Calculated properties

crystal	symmetry	system	functional	remark	result
YCoSn(101) surface	Pnma	-	r2SCAN	on (101), with the saddle 0.19 eV below the gas	dissociative adsorption barrier of gas-phase NH₃ (r2SCAN) 0.00 eV
La4AuGe3	Pmm2	(001) surface	r2SCAN	on the first side of (001), with the saddle 0.10 eV below the gas	dissociative adsorption barrier of gas-phase NH₃ (r2SCAN) 0.00 eV
MgCoGa₂(010) surface	Cmcm	-	r2SCAN	on (010), with the saddle 0.02 eV below the gas	dissociative adsorption barrier of gas-phase NH₃ (r2SCAN) 0.00 eV
Th4As3S	P2/c	(121) surface	r2SCAN	on (121), next to Th	dissociative adsorption barrier of gas-phase NH₃ (r2SCAN) 0.19 eV; energy of the NH₃ dissociation transition state with the r2SCAN functional 0.19 eV